Simulation summary

SrRh2Zn2 [I4/mmm], neutral Zn-on-Rh antisite (4-fold site), 30-atom cell
functional: r2SCAN
average DOS within approximately ±0.4 eV of the Fermi level: 0.453 states/eV per atom

tetragonal LaAgCuGe2 [I-4m2], neutral Ag on the Cu site (AgCu), 25-atom cell
functional: PBEsol
average DOS within approximately ±0.4 eV of the Fermi level: 0.274 states/eV per atom

BaPd4SnP2 [P4/mmm], neutral Pd-on-Sn antisite, 32-atom cell
functional: r2SCAN
average DOS within approximately ±0.4 eV of the Fermi level: 0.560 states/eV per atom

hexagonal Y5Sn3 [P63/mcm], Zn atom occupying a Sn lattice site (ZnSn), 1 in 12
functional: LDA
average DOS within approximately ±0.4 eV of the Fermi level: 0.772 states/eV per atom